Relaxed structures from a DFT study of these cases:
- interstitial H in TiSi2 (Fddd)
- interstitial H next to a vacancy of Ti in TiSi2 (Fddd)
- off-center H on Si's site in TiSi2 (Fddd)

They can include metastable forms and reference structures, such as a clean host or a free molecule. Learned potentials proposed many of the starting structures, and made any amorphous part.

A periodic cell (HSi127Ti64), relaxed in r2SCAN:
192
Lattice="9.5576 8.2293 8.5228 -9.5576 -8.2293 8.5228 9.5576 -8.2293 -8.5228" pbc="T T T"
Si 8.387 -8.983 -6.406
Ti 8.355 -6.187 -6.39
H 9.584 -7.586 -6.055
Si 4.779 -11.008 -4.257
Si 7.181 -9.553 -4.272
Ti 9.546 -8.203 -4.274
Si 7.152 -6.898 -4.258
Si 9.579 -5.461 -4.275
Ti 7.165 -4.119 -4.264
Ti 11.948 -4.128 -4.27
Si 3.578 -13.067 -2.119
Ti 3.581 -10.292 -2.126
Si 5.97 -8.955 -2.13
Si 3.582 -7.51 -2.131
Si 8.363 -7.508 -2.132
Ti 5.972 -6.172 -2.129
Ti 10.752 -6.168 -2.123
Si 3.583 -4.832 -2.131
Si 8.363 -4.837 -2.137
Si 13.147 -4.832 -2.131
Si 5.974 -3.395 -2.132
Si 10.757 -3.397 -2.134
Ti 8.364 -2.061 -2.132
Si 2.357 -13.731 0.028
Ti -0.003 -12.349 0.006
Si 2.388 -11.018 0.001
Si 0.001 -9.569 0.002
Si 4.777 -9.57 0.003
Ti 2.39 -8.231 0
Ti 7.166 -8.23 0
Si 0.002 -6.894 0.001
Si 4.777 -6.899 -0.001
Si 9.558 -6.891 0.001
Si 2.392 -5.455 -0.001
Si 11.951 -5.45 0.001
Si 7.17 -5.45 -0.003
Ti 0.006 -4.107 0.008
Ti 4.78 -4.119 -0.004
Ti 9.557 -4.116 -0.003
Si 2.394 -2.781 -0.002
Si 7.163 -2.774 0.002
Si 11.948 -2.778 -0.001
Si 0.038 -1.268 0.025
Si 4.761 -1.334 0.009
Si 9.558 -1.339 -0.002
Si 14.336 -1.339 0
Ti 7.171 0 -0.001
Ti 11.946 -0.001 -0.002
Ti 16.722 -0.004 0.001
Si 1.199 -13.107 2.127
Si -1.197 -11.632 2.13
Si 3.584 -11.626 2.128
Ti 1.195 -10.304 2.13
Ti 5.974 -10.286 2.134
Si -1.193 -8.957 2.131
Si 3.582 -8.955 2.131
Si 8.362 -8.949 2.129
Si 1.195 -7.517 2.131
Si 5.972 -7.509 2.131
Ti -1.194 -6.176 2.133
Ti 3.583 -6.176 2.129
Ti 8.361 -6.172 2.13
Si 1.198 -4.864 2.13
Si 5.972 -4.833 2.128
Si 10.751 -4.833 2.13
Si -1.197 -3.416 2.134
Si 3.585 -3.392 2.125
Si 8.363 -3.396 2.128
Si 13.141 -3.395 2.133
Ti 1.198 -2.109 2.131
Ti 10.751 -2.056 2.13
Ti 15.528 -2.063 2.132
Ti 5.961 -2.045 2.132
Si 3.508 -0.666 2.144
Si 8.364 -0.72 2.131
Si 13.14 -0.722 2.129
Si 5.975 0.719 2.129
Si 10.753 0.72 2.13
Si 15.528 0.709 2.13
Ti 8.366 2.057 2.131
Ti 13.139 2.056 2.13
Si 2.362 -1.298 4.239
Si -0.001 -11.016 4.261
Si 4.782 -11.007 4.265
Si -2.389 -9.567 4.261
Si 2.389 -9.574 4.258
Si 7.173 -9.563 4.266
Ti -4.777 -8.229 4.26
Ti -0.001 -8.233 4.261
Ti 4.779 -8.23 4.262
Ti 9.555 -8.226 4.253
Si -2.389 -6.896 4.262
Si 2.389 -6.894 4.262
Si 7.165 -6.891 4.26
Si -0.001 -5.455 4.262
Si -4.782 -5.45 4.265
Si 4.775 -5.444 4.257
Si 9.551 -5.449 4.255
Ti -2.392 -4.114 4.265
Ti 2.384 -4.113 4.254
Ti 7.164 -4.111 4.258
Ti 11.946 -4.118 4.264
Si 0 -2.775 4.264
Si 4.772 -2.776 4.256
Si 9.556 -2.776 4.261
Si 7.169 -1.337 4.26
Si 11.947 -1.339 4.263
Ti 4.788 -0.008 4.262
Ti 9.56 -0.001 4.263
Ti 14.336 0 4.26
Si 2.394 1.322 4.268
Si 7.173 1.34 4.263
Si 11.945 1.338 4.261
Si 4.786 2.769 4.267
Si 9.559 2.781 4.263
Si 14.33 2.775 4.262
Ti 7.172 4.116 4.268
Ti -5.975 -10.286 6.391
Ti 3.587 -10.284 6.392
Si -3.586 -8.955 6.395
Si 1.195 -8.952 6.391
Si 5.975 -8.944 6.393
Si -5.973 -7.504 6.391
Si -1.193 -7.511 6.392
Si 3.583 -7.507 6.392
Si 8.373 -7.496 6.398
Ti -3.583 -6.173 6.391
Ti 1.195 -6.172 6.392
Ti 5.969 -6.168 6.387
Ti 10.752 -6.161 6.373
Si -1.194 -4.833 6.393
Si 3.58 -4.832 6.388
Si 8.357 -4.83 6.391
Si -3.586 -3.395 6.396
Si 1.193 -3.389 6.389
Si 5.967 -3.391 6.387
Si 10.749 -3.395 6.395
Ti -1.195 -2.055 6.39
Ti 8.361 -2.055 6.393
Ti 3.576 -2.044 6.38
Si 1.193 -0.714 6.399
Si 5.974 -0.717 6.394
Si 10.753 -0.723 6.393
Si 3.574 0.734 6.379
Si 8.365 0.724 6.393
Ti 5.981 2.063 6.398
Ti 10.752 2.058 6.392
Si 8.37 3.399 6.398
Si 5.98 4.84 6.399
Si 10.756 4.843 6.396
Ti 8.374 6.189 6.409
Ti -7.173 -8.213 8.513
Si -4.773 -6.897 8.52
Si 0.001 -6.891 8.523
Si 4.778 -6.89 8.522
Si 9.558 -6.895 8.495
Si -2.384 -5.453 8.523
Si 7.164 -5.461 8.52
Si 2.389 -5.449 8.522
Ti -4.777 -4.124 8.53
Ti 0.002 -4.112 8.522
Ti 4.778 -4.116 8.519
Si -2.386 -2.779 8.527
Si 2.39 -2.774 8.519
Si 7.166 -2.777 8.52
Si 0 -1.336 8.522
Si 4.776 -1.335 8.52
Ti 2.393 0.004 8.526
Ti 7.169 -0.001 8.522
Si 4.781 1.338 8.522
Si 7.172 2.781 8.528
Ti 4.782 4.117 8.526
Si 7.175 5.458 8.527
Ti -5.941 -6.16 10.654
Si -3.567 -4.828 10.657
Si 1.195 -4.835 10.654
Si 5.959 -4.833 10.655
Si -1.19 -3.393 10.657
Si 3.582 -3.394 10.651
Ti 1.195 -2.056 10.652
Ti 5.974 -2.059 10.651
Si 3.586 -0.72 10.652
Si 1.195 0.72 10.651
Si 5.974 0.718 10.652
Ti 3.586 2.057 10.651
Si 5.972 3.392 10.657
Ti 2.388 -4.112 12.785
Si 0.001 -2.773 12.788
Si 4.779 -2.779 12.782
Si 2.392 -1.337 12.779
Si 2.391 1.336 12.778
Si 1.202 -0.713 14.898

A periodic cell (HSi127Ti64), relaxed in r2SCAN:
192
Lattice="9.5576 8.2293 8.5228 -9.5576 -8.2293 8.5228 9.5576 -8.2293 -8.5228" pbc="T T T"
Si 8.362 -8.932 -6.399
Si 4.78 -11.01 -4.258
Si 7.183 -9.574 -4.27
Ti 4.78 -8.233 -4.261
Si 7.167 -6.894 -4.263
Si 9.587 -5.502 -4.297
Ti 7.168 -4.125 -4.269
Ti 11.949 -4.121 -4.268
Si 3.58 -13.067 -2.121
Ti 3.582 -10.29 -2.128
Si 5.976 -8.955 -2.133
Si 3.584 -7.511 -2.132
Si 8.369 -7.51 -2.144
Ti 5.975 -6.176 -2.132
Ti 10.754 -6.166 -2.121
Si 3.584 -4.837 -2.131
Si 8.37 -4.842 -2.143
Si 13.146 -4.83 -2.128
Si 5.974 -3.401 -2.134
Si 10.757 -3.398 -2.134
Ti 3.58 -2.06 -2.127
Ti 8.365 -2.065 -2.134
Si 2.362 -13.723 0.028
Ti -0.002 -12.345 0.003
Si 2.389 -11.016 -0.001
Si 0.001 -9.569 0.003
Si 4.778 -9.568 0.001
Ti 2.39 -8.228 0
Ti 7.169 -8.23 -0.005
Si 0.001 -6.892 0
Si 4.78 -6.895 -0.002
Si 9.557 -6.893 0.001
Si 11.952 -5.451 0.003
Si 2.389 -5.448 0
Si 7.172 -5.45 -0.007
Ti 0.001 -4.117 0.004
Ti 4.778 -4.117 -0.003
Ti 9.557 -4.118 -0.004
Si 2.386 -2.778 0.007
Si 7.163 -2.777 0
Si 11.949 -2.777 -0.001
Si 0.017 -1.306 0.013
Si 4.763 -1.335 0.007
Si 9.557 -1.341 -0.003
Si 14.337 -1.336 -0.001
Ti 7.169 -0.001 -0.001
Ti 11.946 -0.001 -0.002
Ti 16.726 0.003 0.004
Ti -1.225 -14.394 2.12
Si 1.196 -13.141 2.127
Si -1.192 -11.631 2.131
Si 3.581 -11.63 2.128
Ti 1.195 -10.305 2.13
Ti 5.975 -10.286 2.133
Si -1.193 -8.955 2.131
Si 3.583 -8.952 2.13
Si 8.362 -8.948 2.129
Si 1.194 -7.513 2.131
Si 5.974 -7.508 2.129
Ti -1.195 -6.176 2.132
Ti 3.583 -6.172 2.129
Ti 8.361 -6.171 2.129
Si 1.189 -4.849 2.134
Si 5.972 -4.834 2.126
Si 10.751 -4.833 2.13
Si -1.197 -3.387 2.135
Si 3.583 -3.39 2.129
Si 8.362 -3.395 2.126
Si 13.14 -3.394 2.134
Ti 1.191 -2.063 2.144
Ti 10.751 -2.057 2.129
Ti 15.523 -2.061 2.132
Ti 5.962 -2.047 2.13
Si 3.54 -0.684 2.141
Si 8.364 -0.722 2.129
Si 13.14 -0.722 2.13
Si 5.978 0.719 2.13
Si 10.752 0.72 2.13
Si 15.52 0.721 2.128
Ti 8.366 2.057 2.131
Ti 13.14 2.055 2.13
H 0.583 -0.276 2.454
Ti 0.025 -0.006 4.237
Si 0.002 -11.021 4.261
Si 4.782 -11.005 4.263
Si -2.388 -9.571 4.26
Si 2.389 -9.571 4.258
Si 7.172 -9.562 4.263
Ti -4.779 -8.23 4.265
Ti 0 -8.233 4.261
Ti 4.779 -8.229 4.261
Ti 9.555 -8.226 4.256
Si -2.389 -6.898 4.263
Si 2.39 -6.894 4.261
Si 7.167 -6.89 4.259
Si -4.781 -5.451 4.266
Si -0.002 -5.458 4.263
Si 4.777 -5.445 4.257
Si 9.551 -5.45 4.255
Ti -2.388 -4.117 4.263
Ti 2.387 -4.118 4.259
Ti 7.164 -4.11 4.257
Ti 11.946 -4.118 4.264
Si -0.004 -2.79 4.27
Si 4.775 -2.779 4.26
Si 9.555 -2.775 4.26
Si 2.395 -1.31 4.259
Si 7.168 -1.335 4.26
Si 11.947 -1.339 4.262
Ti 4.788 0.001 4.263
Ti 9.558 -0.001 4.262
Si 2.396 1.333 4.278
Si 7.174 1.341 4.264
Si 11.946 1.336 4.262
Si 4.785 2.776 4.269
Si 9.559 2.78 4.263
Si 14.333 2.773 4.26
Ti 7.172 4.118 4.267
Ti 11.946 4.117 4.264
Ti 3.587 -10.284 6.391
Si -3.587 -8.957 6.396
Si 1.194 -8.954 6.39
Si 5.976 -8.944 6.392
Si -5.978 -7.507 6.401
Si -1.193 -7.513 6.392
Si 3.582 -7.509 6.39
Si 8.374 -7.492 6.4
Ti -3.584 -6.176 6.393
Ti 1.195 -6.173 6.392
Ti 5.969 -6.166 6.386
Ti 10.752 -6.159 6.375
Si -1.194 -4.837 6.394
Si 3.58 -4.834 6.39
Si 8.359 -4.828 6.388
Si -3.585 -3.399 6.395
Si 1.196 -3.39 6.392
Si 5.972 -3.39 6.388
Si 10.749 -3.393 6.393
Ti -1.196 -2.062 6.396
Ti 3.582 -2.051 6.39
Ti 8.362 -2.054 6.392
Si 1.192 -0.716 6.394
Si 5.972 -0.715 6.396
Si 10.753 -0.722 6.393
Si 3.576 0.734 6.384
Si 8.365 0.722 6.393
Ti 5.98 2.063 6.398
Ti 10.752 2.059 6.393
Si 8.367 3.398 6.396
Si 5.977 4.841 6.396
Si 10.754 4.84 6.398
Ti 8.369 6.185 6.404
Ti -7.19 -8.206 8.537
Si -4.774 -6.894 8.523
Si 0.001 -6.892 8.523
Si 4.774 -6.887 8.518
Si 9.558 -6.888 8.497
Si -2.385 -5.456 8.524
Si 7.164 -5.45 8.514
Si 2.389 -5.45 8.523
Ti -4.778 -4.123 8.53
Ti 0.001 -4.113 8.523
Ti 4.776 -4.111 8.518
Si -2.387 -2.78 8.528
Si 2.388 -2.773 8.523
Si 7.165 -2.774 8.522
Si 0.001 -1.337 8.524
Si 4.778 -1.333 8.524
Ti 2.392 0.003 8.527
Ti 7.169 0.001 8.524
Si 4.78 1.34 8.524
Si 7.172 2.785 8.527
Ti 4.783 4.119 8.527
Si 7.171 5.453 8.529
Si 5.96 -4.829 10.648
Ti -5.942 -6.165 10.658
Si -3.568 -4.827 10.658
Si 1.195 -4.835 10.655
Si -1.19 -3.392 10.657
Si 3.579 -3.393 10.652
Ti 1.195 -2.055 10.655
Ti 5.972 -2.058 10.654
Si 3.585 -0.719 10.655
Si 1.195 0.722 10.653
Si 5.973 0.719 10.655
Ti 3.586 2.058 10.654
Si 5.974 3.39 10.657
Si 0.001 -2.774 12.789
Si 4.776 -2.779 12.783
Si 2.39 -1.337 12.785
Si 2.391 1.336 12.782
Si 1.199 -0.711 14.909

A periodic cell (HSi127Ti64), relaxed in r2SCAN:
192
Lattice="9.5576 8.2293 8.5228 -9.5576 -8.2293 8.5228 9.5576 -8.2293 -8.5228" pbc="T T T"
Si 8.425 -8.908 -6.395
Si 4.784 -11.004 -4.262
Si 7.184 -9.565 -4.269
Ti 4.777 -8.228 -4.262
Ti 9.583 -8.202 -4.252
Si 7.167 -6.897 -4.261
Si 9.554 -5.467 -4.27
Ti 7.166 -4.121 -4.266
Ti 11.949 -4.142 -4.275
Si 3.578 -13.067 -2.121
Ti 3.583 -10.291 -2.129
Si 5.978 -8.953 -2.135
Si 3.582 -7.511 -2.131
Si 8.365 -7.508 -2.128
Ti 5.972 -6.174 -2.131
Ti 10.753 -6.168 -2.119
Si 3.582 -4.833 -2.131
Si 8.362 -4.838 -2.132
Si 13.145 -4.839 -2.133
Si 5.972 -3.396 -2.132
Si 10.758 -3.399 -2.136
Ti 3.581 -2.057 -2.13
Ti 8.365 -2.063 -2.133
Ti 13.144 -2.058 -2.131
Si 0.014 -15.135 -0.012
Si 2.354 -13.727 0.027
Si 2.389 -11.015 -0.001
Si -0.001 -9.568 0.001
Si 4.777 -9.568 0
Ti 2.389 -8.229 -0.001
Ti 7.166 -8.23 0.001
Si 0.001 -6.893 0.001
Si 4.778 -6.899 -0.001
Si 9.556 -6.893 0.003
Si 2.391 -5.454 -0.001
Si 7.167 -5.45 -0.002
Si 11.948 -5.451 0.003
Ti 0.004 -4.113 0.006
Ti 4.778 -4.118 -0.002
Ti 9.556 -4.115 -0.002
Si 2.389 -2.781 0
Si 7.163 -2.773 0.002
Si 11.948 -2.78 -0.001
Si 0.025 -1.29 0.025
Si 4.763 -1.331 0.005
Si 9.557 -1.339 -0.002
Si 14.337 -1.339 0.001
Ti 7.169 0 -0.001
Ti 11.946 -0.003 -0.001
Ti 16.72 -0.006 0
Ti -1.21 -14.398 2.124
Si 1.191 -13.08 2.12
Si -1.199 -11.626 2.127
Si 3.587 -11.621 2.128
Ti 1.194 -10.302 2.128
Ti 5.974 -10.284 2.132
Si -1.193 -8.952 2.13
Si 3.581 -8.955 2.13
Si 8.363 -8.948 2.13
Si 1.194 -7.515 2.131
Si 5.973 -7.508 2.132
Ti -1.195 -6.172 2.133
Ti 3.583 -6.176 2.129
Ti 8.36 -6.171 2.13
Si 1.193 -4.859 2.13
Si 5.971 -4.832 2.127
Si 10.752 -4.832 2.13
Si -1.193 -3.386 2.134
Si 3.583 -3.39 2.128
Si 8.362 -3.396 2.127
Si 13.143 -3.394 2.132
Ti 1.195 -2.092 2.134
Ti 10.752 -2.056 2.13
Ti 5.955 -2.044 2.131
Ti 15.543 -2.047 2.131
Si 3.527 -0.685 2.14
Si 8.363 -0.721 2.13
Si 13.143 -0.721 2.13
Si 5.976 0.723 2.129
Si 10.753 0.72 2.131
Si 15.533 0.72 2.131
Ti 8.365 2.056 2.132
Ti 13.14 2.054 2.131
H 1.344 0.788 3.142
Si 0 -11.025 4.259
Si 4.783 -11.006 4.264
Si -2.387 -9.569 4.26
Si 2.387 -9.578 4.258
Si 7.172 -9.562 4.265
Ti -4.777 -8.229 4.261
Ti 0 -8.234 4.262
Ti 4.778 -8.231 4.261
Ti 9.554 -8.225 4.257
Si -2.388 -6.898 4.262
Si 2.389 -6.896 4.261
Si 7.168 -6.892 4.261
Si -0.001 -5.456 4.263
Si -4.781 -5.448 4.265
Si 4.777 -5.449 4.257
Si 9.552 -5.447 4.254
Ti -2.39 -4.121 4.265
Ti 2.387 -4.121 4.256
Ti 7.165 -4.112 4.257
Ti 11.948 -4.116 4.262
Si -0.003 -2.782 4.264
Si 4.776 -2.779 4.261
Si 9.554 -2.775 4.26
Si 2.386 -1.369 4.266
Si 7.164 -1.335 4.258
Si 11.948 -1.339 4.262
Ti 4.767 0.006 4.26
Ti 9.557 -0.002 4.262
Si 2.387 1.339 4.287
Si 7.172 1.338 4.263
Si 11.946 1.338 4.262
Si 4.803 2.789 4.259
Si 9.558 2.78 4.262
Si 14.333 2.776 4.26
Ti 7.172 4.117 4.266
Si -3.585 -8.954 6.393
Si 1.195 -8.956 6.391
Si 5.974 -8.944 6.391
Si -5.976 -7.505 6.394
Si -1.193 -7.513 6.392
Si 3.583 -7.512 6.392
Si 8.376 -7.493 6.404
Ti -3.582 -6.173 6.391
Ti 1.195 -6.176 6.393
Ti 5.969 -6.168 6.387
Ti 10.752 -6.161 6.373
Si -1.192 -4.834 6.393
Si 3.58 -4.838 6.39
Si 8.358 -4.831 6.388
Si -3.584 -3.397 6.394
Si 1.195 -3.394 6.391
Si 5.972 -3.393 6.388
Si 10.749 -3.394 6.392
Ti -1.19 -2.058 6.392
Ti 3.586 -2.06 6.396
Ti 8.359 -2.053 6.39
Si 1.2 -0.715 6.394
Si 5.97 -0.717 6.393
Si 10.753 -0.723 6.392
Si 3.588 0.718 6.405
Si 8.365 0.723 6.393
Ti 5.979 2.061 6.396
Ti 10.752 2.057 6.392
Si 8.368 3.397 6.397
Si 5.98 4.839 6.398
Si 10.754 4.841 6.397
Ti 8.37 6.185 6.405
Ti -7.178 -8.213 8.52
Si -4.774 -6.894 8.519
Si 0.001 -6.893 8.523
Si 4.775 -6.889 8.521
Si -2.382 -5.456 8.522
Si 2.388 -5.452 8.523
Si 7.167 -5.46 8.518
Ti -4.776 -4.123 8.528
Ti 0.001 -4.113 8.523
Ti 4.776 -4.113 8.517
Ti 9.552 -4.116 8.523
Si -2.385 -2.778 8.526
Si 2.386 -2.777 8.524
Si 7.164 -2.774 8.52
Si 0.002 -1.336 8.524
Si 4.779 -1.336 8.525
Ti 2.39 0.001 8.528
Ti 7.169 0.002 8.522
Si 4.781 1.341 8.524
Si 7.171 2.786 8.526
Ti 4.781 4.116 8.523
Si 7.174 5.454 8.528
Si 5.961 -4.83 10.649
Ti -5.937 -6.154 10.65
Si -3.56 -4.823 10.651
Si 1.196 -4.835 10.654
Si -1.189 -3.391 10.657
Si 3.581 -3.394 10.652
Ti 1.195 -2.056 10.655
Ti 5.973 -2.057 10.653
Si 3.585 -0.719 10.654
Si 1.194 0.722 10.654
Si 5.975 0.721 10.654
Ti 3.586 2.059 10.653
Si 5.973 3.398 10.656
Ti 2.388 -4.111 12.786
Si 0.001 -2.774 12.789
Si 4.776 -2.778 12.781
Si 2.39 -1.336 12.783
Si 2.391 1.338 12.78
Si 1.199 -0.713 14.906
